DFT results

Within PBEsol, Ca2TaIr4Si3 [P-4m2] is found to have a calculated E_gap of 0.00 eV. Mo5Al2C2N [R-3m] (under 10 GPa pressure) was studied in TASK, where its calculated E_gap equals 0.00 eV. Zr2NiSi [Pmmn] was studied in PBEsol, where its calculated E_gap equals 0.00 eV. Within HSE06, CaNaAuGeS4 [C2] is found to have a calculated E_gap of 2.64 eV. InAl3N3Sb [P3m1] was studied in rMS-RPBEl, where its calculated E_gap equals 0.00 eV. Within LDA (VWN), scandium aluminate [P6_3/mmc] is found to have a calculated E_gap of 2.72 eV. La4Pd3Rh [P-1] (ε_biax = +2% in the (001) plane) was studied in r2SCAN, where its calculated E_gap equals 0.00 eV. MnOs6Ga6 [Immm] was studied in r2SCAN, where its calculated E_gap equals 0.00 eV. Sr8SnPbO12 [R-3] (+2% [11-20] uniaxial strain) was studied in DD-r2SCANH, where its calculated E_gap equals 4.63 eV. TiMn2 [Fd-3m] (two-up, two-down spin sequence) was studied in r2SCAN, where its calculated E_gap equals 0.00 eV. Within GW (G0W0@PBE), KNCO [R3m] is found to have a calculated E_gap of 7.50 eV. Within HSE06, PNO [I212121] is found to have a calculated E_gap of 6.81 eV. SrCrFeP2 [I-4m2] was studied in MS-PBEl, where its calculated E_gap equals 0.00 eV. Within PBEsol+DMFT, Na2CuSbS4 [Amm2] (+3% biaxial strain in the (001) plane) is found to have a calculated E_gap of 0.00 eV. Ga3Al3Sb2PAs3 [Cm] (under uniaxial strain of +3% in the [100] direction, other dimensions fixed) was studied in evGW0@PBEsol, where its calculated E_gap equals 1.35 eV. Ti2NbSb [Ama2] (ε_biax = -0.75% in the (001) plane) was studied in HSE06, where its calculated E_gap equals 0.00 eV. Within HISS+SOC, C12H12N2O2 [P-1] (under 3 GPa pressure) is found to have a calculated E_gap of 0.78 eV. CaBiSe2Br [C2/m] (+0.75% biaxial strain in the (001) plane) was studied in HSE06, where its calculated E_gap equals 2.25 eV. Within WC, HfNbGe2 [P-6m2] (at 5 GPa) is found to have a calculated E_gap of 0.00 eV. V2WMn2 [R-3m] was studied in PBEsol+DMFT, where its calculated E_gap equals 0.00 eV. VMnIrRh [Pmmm] (ε_biax = +1.5% in the (001) plane) was studied in LDA, where its calculated E_gap equals 0.00 eV. Within PBEsol+DMFT, Ta2Mo5Co [Pmmm] is found to have a calculated E_gap of 0.00 eV. Within HSE06, TiPt4SSe9 [P3m1] is found to have a calculated E_gap of 0.00 eV. C5H3Cl2HgI2N [C2/c] was studied in r2SCAN+D3(BJ)+SOC, where its calculated E_gap equals 2.47 eV. Within vdW-DF2, Ta3CrAl2C2 [P3m1] is found to have a calculated E_gap of 0.00 eV. Within HSE06, zinc oxide [I4/m] is found to have a calculated E_gap of 2.77 eV. Experimentally, ZnO (hexagonal (C6v)) has a band gap of 3.44 eV (single crystal, direct). Within HSE06, MgZn3Se2Te2 [Cmm2] is found to have a calculated E_gap of 2.07 eV. Sn3ZrSSe7 [Cm] was studied in r2SCANh, where its calculated E_gap equals 0.68 eV. CrMn2Pd [Fm-3m] was studied in HSE06 (remark: doubtful), where its calculated E_gap equals 0.00 eV. Within HSE06, lanthanum manganite [Pm-3m] is found to have a calculated E_gap of 0.00 eV. In experiments on LaMnO3 (orthorhombic perovskite, Pnma), the optical gap is 1.1 eV (approximate). Within HSE06, Cu3AgGa2Al2Te8 [C2] (+1.6% biaxial strain in (001), no Poisson relaxation) is found to have a calculated E_gap of 0.87 eV. Y6AsBi3Sb2 [C2] (-1.5% uniaxial strain along [100]) was studied in vdW-DF-C09, where its calculated E_gap equals 0.00 eV.